First-principles data

compound; symmetry; system; method; remark; result
rhombohedral RhFrF6; No. 148; chlorine on the fluorine site (Cl_F), 1 of 18 replaced; HISS; -; "calculated gap between filled and empty levels 2.320 eV; net spin moment of the cell 6 μB; largest spin moment on one atom 1.291 μB"
rhombohedral RuBiF6; No. 148; tin on the ruthenium site (Sn_Ru), 1 of 4 replaced; N12; -; calculated gap between filled and empty levels 0.000 eV
trigonal V2HfBaO8; No. 164; nitrogen on the oxygen site (N_O) (3-fold site), x_N = 4.17%; PBE0; -; "calculated gap between filled and empty levels 3.022 eV; net spin moment of the cell 1 μB; largest spin moment on one atom 0.631 μB"
trigonal FeRbS2O8; No. 147; neutral sulfur self-interstitial (S_i), supercell of 36 atoms; r2SCAN-L; not the ground state; calculated gap between filled and empty levels 0.313 eV
orthorhombic C3N; No. 65; -; rVV10; -; calculated gap between filled and empty levels 0.000 eV
rhombohedral Al6C3N2; No. 166; niobium on the aluminum site (Nb_Al) (next to 1 N), 1 of 24 replaced; r2SCAN+D3(BJ); doubtful: the moment doesn't fit the electron count, so bands are partly filled on this k-mesh; calculated gap between filled and empty levels 0.000 eV
orthorhombic TiYO3; -; ruthenium on the titanium site (Ru_Ti), 1 of 8 replaced; DFT-HSE06; -; "calculated gap between filled and empty levels 0.799 eV; net spin moment of the cell 6 μB; largest spin moment on one atom 0.732 μB"
trigonal WAlLaO6; No. 149; titanium on the lanthanum site (Ti_La), 1 of 6 replaced; DFT-HSE06; -; "calculated gap between filled and empty levels 2.544 eV; net spin moment of the cell 1 μB; largest spin moment on one atom 0.681 μB"
monoclinic ZrGe2N4; No. 9; indium on the zirconium site (In_Zr), x_In = 25%; r2SCAN+D3(BJ); -; calculated gap between filled and empty levels 0.623 eV
trigonal Sn4GeS4Se6; No. 156; -; optB88-vdW; -; calculated gap between filled and empty levels 0.073 eV
trigonal Sn5Ge7Si4; No. 156; gallium on the tin site (Ga_Sn) (next to 4 Ge), 1 of 15 replaced; vdW-DF3-opt1; -; calculated gap between filled and empty levels 0.000 eV
monoclinic NiFe4CuO8; No. 12; manganese on the iron site (Mn_Fe) (4-fold site), x_Mn = 25%; AM05; doubtful: the moment doesn't fit the electron count, so bands are partly filled on this k-mesh; calculated gap between filled and empty levels 0.000 eV
2H-WTe2; No. 194; gold on the tungsten site (Au_W), 1 of 8 replaced; r2SCAN+rVV10; doubtful: the moment doesn't fit the electron count, so bands are partly filled on this k-mesh; calculated gap between filled and empty levels 0.000 eV
antiperovskite SnSr3O; -; arsenic on the tin site (As_Sn), x_As = 25%; rev-vdW-DF2; -; calculated gap between filled and empty levels 0.000 eV
Cd3SnSe4; I-42m; Li substituting for Sn, 1 in 4; RS-DDH; -; calculated gap between filled and empty levels 0.000 eV
cubic PtCaSr; No. 216; neutral platinum vacancy (V_Pt), supercell of 48 atoms; r2SCAN+rVV10; doubtful: the moment doesn't fit the electron count, so bands are partly filled on this k-mesh; calculated gap between filled and empty levels 0.000 eV